DFT results

Task: estimate the WC result for substitutional Ta on the Y site (Ta(Y)) in AlB2-type yttrium diboride (P6/mmm, #191) (sublattice concentration 1/8).
Answer: reflectance at 589 nm 35.59 %, refractive index at 589 nm 2.912, extinction coefficient at 589 nm 1.668, refractive index at 193 nm 2.373 and extinction coefficient at 193 nm 1.635

Task: estimate the GGA-PBEsol result for D019 Co3W.
Answer: reflectance at 589 nm 66.80 %, refractive index at 589 nm 5.470, extinction coefficient at 589 nm 4.904, refractive index at 193 nm 1.005 and extinction coefficient at 193 nm 2.377

Task: estimate the rev-vdW-DF2 result for CuCoC8N12 (Cmmm, #65) (remark: not the ground state).
Answer: reflectance at 589 nm 12.51 %, refractive index at 589 nm 2.091, extinction coefficient at 589 nm 0.073, refractive index at 193 nm 1.509 and extinction coefficient at 193 nm 0.992

Task: estimate the GGA-PBEsol result for Cu2ZnGa2Se4S (Cm).
Answer: reflectance at 589 nm 32.05 %, refractive index at 589 nm 3.290, extinction coefficient at 589 nm 0.981, refractive index at 193 nm 1.979 and extinction coefficient at 193 nm 2.245

Q: What does GGA-PBEsol give for V2MoWO10 (P-4)?
A: The reflectance at 589 nm is 15.66 %, the refractive index at 589 nm is 2.217, the extinction coefficient at 589 nm is 0.406, the refractive index at 193 nm is 1.625 and the extinction coefficient at 193 nm is 1.134.

Task: estimate the GGA-PBEsol result for LaCuO3 (lanthanum copper oxide) (R-3c, #167).
Answer: reflectance at 589 nm 42.97 %, refractive index at 589 nm 1.395, extinction coefficient at 589 nm 2.012, refractive index at 193 nm 2.007 and extinction coefficient at 193 nm 0.725

Task: estimate the MN12-L result for Ba2Sr2IrS6 (barium strontium iridium sulfide) (R32, #155).
Answer: reflectance at 589 nm 18.86 %, refractive index at 589 nm 2.530, extinction coefficient at 589 nm 0.104, refractive index at 193 nm 2.064 and extinction coefficient at 193 nm 1.402

Task: estimate the r²SCAN result for ordered Cu2Sn0.5Si0.5SeTe2 (Cm, #8).
Answer: reflectance at 589 nm 32.09 %, refractive index at 589 nm 3.052, extinction coefficient at 589 nm 1.248, refractive index at 193 nm 2.021 and extinction coefficient at 193 nm 2.013

Task: estimate the TPSS result for BiPt4Sb3As4 (R3, #146).
Answer: reflectance at 589 nm 57.73 %, refractive index at 589 nm 5.088, extinction coefficient at 589 nm 3.330, refractive index at 193 nm 1.375 and extinction coefficient at 193 nm 2.361

Task: estimate the GGA-PBEsol result for substitutional Hf on the Gd site (Hf(Gd)) in GdCu4In intermetallic (F-43m, #216) (sublattice concentration 1/4).
Answer: reflectance at 589 nm 68.25 %, refractive index at 589 nm 3.351, extinction coefficient at 589 nm 4.825, refractive index at 193 nm 0.898 and extinction coefficient at 193 nm 2.097

Q: What does r²SCAN give for La2Pd5Pt3Al6 intermetallic (Pm, #6)?
A: The reflectance at 589 nm is 60.34 %, the refractive index at 589 nm is 1.776, the extinction coefficient at 589 nm is 3.195 and the extinction coefficient at 193 nm is 1.574.

Task: estimate the HSE result for Bi3Sb5O14 (P1, #1).
Answer: reflectance at 589 nm 17.06 %, refractive index at 589 nm 2.407, extinction coefficient at 589 nm 0.000, refractive index at 193 nm 2.380 and extinction coefficient at 193 nm 1.209

Q: What does r²SCAN give for corundum-type V2O3 (R-3c)?
A: The reflectance at 589 nm is 12.46 %, the refractive index at 589 nm is 1.797, the extinction coefficient at 589 nm is 0.623, the refractive index at 193 nm is 2.688 and the extinction coefficient at 193 nm is 1.096.

Q: What does GGA-PBEsol give for Y2AlCo3 (R-3m)?
A: The reflectance at 589 nm is 61.42 %, the refractive index at 589 nm is 3.006, the extinction coefficient at 589 nm is 3.888, the refractive index at 193 nm is 1.255 and the extinction coefficient at 193 nm is 1.722.

Q: What does SCAN give for InAgGa2S4 (indium silver gallium sulfide) (I4/m, #87)?
A: The reflectance at 589 nm is 24.40 % and the refractive index at 193 nm is 1.913.

Task: estimate the rev-vdW-DF2 result for WReS2Se2 (Cm).
Answer: reflectance at 589 nm 36.51 %, refractive index at 589 nm 3.819, extinction coefficient at 589 nm 0.917, refractive index at 193 nm 1.786 and extinction coefficient at 193 nm 2.373

Task: estimate the PBEsol+D3(BJ) result for substitutional Sb on the P site (Sb(P)) (site 3 of 3) in Ca2AgCu3P4 (calcium silver copper phosphide) (P-4m2, #115) (25% Sb doping).
Answer: reflectance at 589 nm 43.83 %, extinction coefficient at 589 nm 2.277, refractive index at 193 nm 1.419 and extinction coefficient at 193 nm 1.957

Q: What does v2-sregTM give for Rh3NiAl4 intermetallic (P4/mmm, #123)?
A: The reflectance at 589 nm is 47.42 %, the refractive index at 589 nm is 2.568, the extinction coefficient at 589 nm is 2.609, the refractive index at 193 nm is 2.169 and the extinction coefficient at 193 nm is 1.724.

Q: What does LAK give for TiCoSi (titanium cobalt silicide) (P-62m, #189)?
A: The reflectance at 589 nm is 54.77 %, the refractive index at 589 nm is 3.910, the extinction coefficient at 589 nm is 3.236, the refractive index at 193 nm is 2.140 and the extinction coefficient at 193 nm is 1.706.

Q: What does r²SCAN give for AuB (gold boride) (Fmmm, #69)?
A: The reflectance at 589 nm is 38.20 %, the refractive index at 589 nm is 1.291, the extinction coefficient at 589 nm is 1.763, the refractive index at 193 nm is 1.713 and the extinction coefficient at 193 nm is 1.754.

Q: What does r²SCAN give for Ga2AuAgZrMg2 (P2/m, #10)?
A: The reflectance at 589 nm is 45.40 %, the refractive index at 589 nm is 3.264, the refractive index at 193 nm is 0.918 and the extinction coefficient at 193 nm is 1.918.

Task: estimate the GGA-PBEsol result for ordered ZrSe0.75S0.25 (C2, #5).
Answer: reflectance at 589 nm 46.28 %, refractive index at 589 nm 3.269, extinction coefficient at 589 nm 2.474, refractive index at 193 nm 2.325 and extinction coefficient at 193 nm 2.387

Q: What does GGA-PBEsol give for Ga4AuAg3Zr2Mg4 (Pm, #6)?
A: The reflectance at 589 nm is 50.70 %, the refractive index at 589 nm is 3.612, the extinction coefficient at 589 nm is 2.834, the refractive index at 193 nm is 0.840 and the extinction coefficient at 193 nm is 1.860.

Task: estimate the GGA-PBEsol result for Zr3Ti3GaBi2 (P-62m).
Answer: reflectance at 589 nm 44.35 %, refractive index at 589 nm 3.063, extinction coefficient at 589 nm 2.347, refractive index at 193 nm 1.709 and extinction coefficient at 193 nm 2.967

Q: What does SCAN give for SrAu4In intermetallic (F-43m, #216)?
A: The reflectance at 589 nm is 66.52 %, the refractive index at 589 nm is 2.013, the extinction coefficient at 589 nm is 3.869, the refractive index at 193 nm is 1.328 and the extinction coefficient at 193 nm is 1.525.

Q: What does GGA-PBEsol give for Sc3CuZn3Si2 (scandium copper zinc silicide) (P-62m, #189)?
A: The reflectance at 589 nm is 56.13 %, the refractive index at 589 nm is 3.879, the extinction coefficient at 589 nm is 3.401, the refractive index at 193 nm is 1.197 and the extinction coefficient at 193 nm is 2.535.

Q: What does GGA-PBEsol give for C15 NbCo2 (Fd-3m) (remark: doubtful: two programs disagree under PBEsol)?
A: The reflectance at 589 nm is 54.97 %, the extinction coefficient at 589 nm is 3.241 and the extinction coefficient at 193 nm is 2.398.

Task: estimate the GGA-PBEsol result for Ag4TeSe2S3 (C2/m).
Answer: reflectance at 589 nm 56.15 %, refractive index at 589 nm 2.649, extinction coefficient at 589 nm 3.293, refractive index at 193 nm 1.226 and extinction coefficient at 193 nm 1.678

Task: estimate the r²SCAN result for Sn3Si2C (Cm).
Answer: reflectance at 589 nm 62.64 %, refractive index at 589 nm 3.354, extinction coefficient at 589 nm 4.118, refractive index at 193 nm 0.946 and extinction coefficient at 193 nm 2.099

Q: What does GGA-PBEsol give for Lu3AlN (lutetium aluminum nitride) (Pm-3m, #221)?
A: The reflectance at 589 nm is 58.04 %, the refractive index at 589 nm is 4.513, the refractive index at 193 nm is 1.433 and the extinction coefficient at 193 nm is 1.657.

Task: estimate the GGA-PBEsol result for CoIr2Ni3GeSi5 (Pmm2).
Answer: reflectance at 589 nm 47.58 %, refractive index at 589 nm 3.720, extinction coefficient at 589 nm 2.471, refractive index at 193 nm 2.158 and extinction coefficient at 193 nm 2.609

Task: estimate the GGA-PBEsol result for Co10CuNi intermetallic (Cm, #8) (remark: doubtful: it relaxed to a cell whose proportions differ from the given one's by over 8%).
Answer: reflectance at 589 nm 71.90 %, refractive index at 589 nm 3.060, extinction coefficient at 589 nm 5.204, refractive index at 193 nm 1.476 and extinction coefficient at 193 nm 2.142